BaBi3(211) surface (space group #221); DFT-r2SCAN; surface energy per unit area 0.36 J m-2
CoOs2B2(301) surface (space group #127); DFT-r2SCAN; surface energy per unit area 2.45 J m-2
Cu3In2GaSe6(11-2) surface (space group #5); DFT-r2SCAN; surface energy per unit area 0.44 J m-2
CsHg4Ga5Se12(1-10) surface (space group #1); r2SCAN+rVV10; surface energy per unit area 0.43 J m-2
white tin (Sn), (101)-oriented surface; DFT-r2SCAN; surface energy per unit area 0.46 J m-2; vs measured: Sn (I41/amd): mean surface energy = 0.69 J/m²
Ba24Zr5RuO36(01-11) surface (space group #147); DFT-r2SCAN; surface energy per unit area 0.82 J m-2
Ti7GeO16(11-1) surface (space group #7); DFT-r2SCAN; surface energy per unit area 1.14 J m-2
MgPd5Te(112) surface (space group #123); DFT-r2SCAN; surface energy per unit area 1.13 J m-2
Nd2Ir(001) surface (space group #62); DFT-r2SCAN; surface energy per unit area 0.75 J m-2
Ba2YGaTe5(061) surface (space group #36); DFT-r2SCAN (remark: perhaps lowered by a distortion); surface energy per unit area 0.47 J m-2
B19 WIr(011) surface; DFT-r2SCAN; surface energy per unit area 3.08 J m-2
ThIrSi3(112) surface (space group #107); DFT-r2SCAN; surface energy per unit area 1.40 J m-2